Calculated properties

According to r2SCAN+rVV10, Ag2SnTe2 (P-3m1, no. 164) has an E_compound − E_competing phases of 35 meV atom⁻¹.

At the r²SCAN level, Bi2TcO5 (C2/m, no. 12) shows an E_compound − E_competing phases of 21 meV atom⁻¹.

According to r²SCAN, CuScS2 (P1, no. 1) has an E_compound − E_competing phases of 22 meV atom⁻¹.

At the HSE06 level, Mn ferrite (MnFe2O4) (Imma, no. 74) shows an E_compound − E_competing phases of 34 meV atom⁻¹.

According to r²SCAN, Na8Tl3In3Ga2 (R3m) has an E_compound − E_competing phases of 32 meV atom⁻¹.

According to r²SCAN, PuMnH8 (P-4n2, no. 118) has an E_compound − E_competing phases of 78 meV atom⁻¹.

According to r2SCAN+D4, H2Cl2O5 (P1, no. 1) has an E_compound − E_competing phases of 173 meV atom⁻¹.

According to r2SCAN+rVV10, MnNi6BeTe (Amm2, no. 38) has an E_compound − E_competing phases of 56 meV atom⁻¹ and a Fermi-level density of states of 0.55 per eV per atom.

According to r2SCAN+rVV10, Tl2PdI4 (P2_1/c, no. 14) has an E_compound − E_competing phases of 32 meV atom⁻¹.

According to r²SCAN, RbMo3Se3 (P6_3/m, no. 176) has an E_compound − E_competing phases of -82 meV atom⁻¹ and a cohesive energy of 4.45 eV per atom.

According to r2SCANh, potassium metatitanate (K2TiO3) (Cmc2_1, no. 36) has an E_compound − E_competing phases of 31 meV atom⁻¹.

According to r2SCAN+U, LiCrGeO4 (P-4m2, no. 115) has an E_compound − E_competing phases of 26 meV atom⁻¹.

At the r²SCAN level, GdLu2ScAl4 (P4/mmm, no. 123) shows an E_compound − E_competing phases of 35 meV atom⁻¹.

According to r2SCAN+U, monoclinic lanthanum cobalt manganite has an E_compound − E_competing phases of 6 meV atom⁻¹.

According to r²SCAN, Cs2TlF5 (Cmcm, no. 63) has an E_compound − E_competing phases of 30 meV atom⁻¹.

According to r²SCAN, CuCr2VO6 (R3) has an E_compound − E_competing phases of 75 meV atom⁻¹.

At the HSE06 level, Na2SiN2 (Ibam, no. 72) shows an E_compound − E_competing phases of 13 meV atom⁻¹.

According to r²SCAN, LiNi8 (I4/mmm) has an E_compound − E_competing phases of 36 meV atom⁻¹ and a Fermi-level density of states of 1.24 per eV per atom.

At the r2SCAN+U level, Ba5Mo2Tc2O15 (P-3m1, no. 164) shows an E_compound − E_competing phases of 11 meV atom⁻¹.

According to r2SCAN+rVV10, (N4H4)(Cl2)2 (P-1, no. 2) has an E_compound − E_competing phases of 386 meV atom⁻¹.

At the r2SCAN+U level, CrVO3F (P2_1, no. 4) shows an E_compound − E_competing phases of 7 meV atom⁻¹.

According to r2SCAN+U, Na3Ni2AlO6 (C2/m, no. 12) has an E_compound − E_competing phases of 17 meV atom⁻¹.

According to r²SCAN, Ac2Pt3Si (P6/mmm, no. 191) has an E_compound − E_competing phases of 35 meV atom⁻¹ and a Fermi-level density of states of 0.62 per eV per atom.

At the r2SCAN+U level, Ca4CoO5 (R-3m, no. 166) shows an E_compound − E_competing phases of 30 meV atom⁻¹.